Compound  System  Functional  Remark  Average cation–NH bond length for 3-fold coordinated NH on the positive polar surface [Å]  Mean Bader charge on NH bonded to 3 cations at the positive polar face [e]  Average cation–NH2 bond length for 2-fold coordinated NH2 on the positive polar surface [Å]  Mean Bader charge on NH2 bonded to 2 cations at the positive polar face [e]
free-standing wurtzite (P6_3mc) GaN(0001) slab with 3 cation layers  2×2 in-plane supercell, A = 35 Å², 3 OH⁻ added to the positive termination and an equal number of H⁺ to the negative one  r2SCAN+rVV10  not checked against measurements  2.05  -1.05  2.06  -0.54